Calculated properties

[r2SCAN+rVV10+SOC] MoW₄S₇Se₃ (space group Cm, monoclinic) (remark: doubtful: the k-points may have missed a band edge, or a crossing of bands): theoretical lowest direct bandgap = 1.712 eV
[r2SCAN+D4] Bi₂AgO₃F(010) slab (space group P2₁/m, monoclinic), 7.1 Å film: theoretical lowest direct bandgap = 2.518 eV
[r2SCAN0+SOC] thortveitite-type In2Ge2O7 (space group C2/m): theoretical largest spacing between adjacent energy levels near the Fermi level = 5.185 eV, theoretical occupied-unoccupied gap = 5.185 eV [measured: band gap 4.43 eV]
[HISS] NbZr₃N₄(11-20) slab (space group R-3m, rhombohedral), 4.8 Å film: theoretical bandgap = 0.00 eV
[DFT (PBEsol)] Fe₂O₃ (space group R-3c, rhombohedral), point defect Be_Fe, 25% Be: electronic density of states near the Fermi level (within about 0.4 eV) = 0.535 states/eV per atom, spin polarisation near the Fermi level = -73.78 %, M_tot per cell = 4 μB, largest local magnetic moment (spin contribution) = 1.381 μB
[DFT (PBEsol)] NiPd₇ (space group Fm-3m, cubic), point defect Co_Ni, 1 in 4 (remark: doubtful): M_tot per cell = 11.9 μB
[r2SCAN meta-GGA] AgNi₃La₂Si₄ (space group P-4m2, tetragonal), neutral point defect Ag_Si (site 1 of 3), 30-atom cell, from the pure elements: E_f = 1.78 eV
[DFT-LDA] In₄Rh₂Ir, (10-11) thin film, about 8 Å thick (on the ordered crystal's own axes), with Ga for the outermost In: electronic density of states near the Fermi level (within about 0.2 eV) = 0.511 states/eV per atom
[r2SCAN meta-GGA] NbSc₂Ba₃O₉ (space group P-3m1, trigonal), neutral point defect V_Ba (site 1 of 2), 30-atom cell, from the pure elements: E_f = 10.08 eV
[PBEsol+U] NiY₂F₈ (space group C2/m, monoclinic): theoretical largest spacing between adjacent energy levels near the Fermi level = 4.320 eV, theoretical occupied-unoccupied gap = 4.320 eV
[HSE06 hybrid DFT] Ir₃Ba₂O₉ (space group I23, cubic), point defect F_O (site 1 of 2), 1 in 18: electronic density of states near the Fermi level (within about 0.4 eV) = 0.252 states/eV per atom
[r2SCAN+rVV10] TaSe₂ (space group P-6m2, hexagonal), isolated sheet, 3 layers: electronic density of states near the Fermi level (within about 0.2 eV) = 0.771 states/eV per atom
[rVV10] RuI3 (space group P-31m), Co substituting for Ru, 1 in 6: electronic density of states near the Fermi level (within about 0.4 eV) = 0.969 states/eV per atom, spin polarisation near the Fermi level = -20.84 %, M_tot per cell = 3.412 μB, largest local magnetic moment (spin contribution) = 0.446 μB
[r2SCAN meta-GGA] Ni₉VSc₂ (space group P4/mmm, tetragonal), point defect W_V, 1 in 4: energy of substitution = 0.49 eV
[HSE06 hybrid DFT] Cu₂GeS₂Te (space group Imm2, orthorhombic), point defect N_S, 1 in 10 (remark: doubtful: it includes the strain energy of another functional's geometry): energy of substitution = 2.88 eV
[r2SCAN meta-GGA] Pt₂WGe₃ (space group Pmc2₁, orthorhombic), neutral point defect V_Ge (next to 2 Ge, 5 Pt and 1 W), 24-atom cell: average outward movement of the atoms coordinating the defect site = -0.028 Å, largest host-atom relaxation distance = 0.119 Å